Calculated properties

Q: What does r2SCAN give for dangling bond on a germanium atom with two Ge and one O nearest neighbors, in the vicinity of the GeO2/Ge(001) interface (0.9 Å into the Ge from interface 1, total charge 0, reaction: Ge• + HF → Ge-F + H) (remark: one path at one site in one model; a route with other bond changes is lower; an end point may not be fully relaxed; more than one step, with one saddle converged; the path dips below its start; not checked against measurements)?
A: The Ea,fwd is 1.55 eV.

Task: estimate the HISS result for a regular O atom near the interface of Al2O3 on cation-terminated In0.5Ga0.5As(001) (1.0 Å into the amorphous Al2O3 from interface 1, the upper cation-terminated (001) face of In0.5Ga0.5As against Al2O3, total charge +1, reaction: H in a bond of the channel → H on the interface's O) (remark: one path at one site in one model; not checked against measurements).
Answer: Ea,fwd 0.49 eV, backward barrier 1.64 eV and energy change of the reaction (products minus reactants) -1.15 eV

Task: estimate the RPBE result for a Si dangling bond (backed by three Si) near the interface of HfO2 on Si(001) (0.7 Å into the Si from interface 2, the lower (001) face of Si against HfO2, total charge 0, reaction: among the atoms of Si-H + HCl, a step that breaks Si-H, O-H and Hf-Cl and forms Si-Cl, Hf-Cl, Hf-H and H-H) (remark: one path at one site in one model; a more direct path may be much lower; not checked against measurements).
Answer: Ea,fwd 1.41 eV and backward barrier 1.58 eV

Q: What does HSE06 give for a Si dangling bond back-bonded to two O atoms and one Si atom near the SiO2/Si0.75Ge0.25(110) interface (Si0.75Ge0.25 strained to Si) (1.4 Å into the amorphous SiO2 from interface 1, total charge 0, reaction: Si-F + H2O → Si-OH + HF) (remark: one path at one site in one model; an end point may not be fully relaxed; the path dips below its start; the reactants have a lower arrangement; not checked against measurements)?
A: The Ea,fwd is 0.49 eV and the energy change of the reaction (products minus reactants) is -0.48 eV.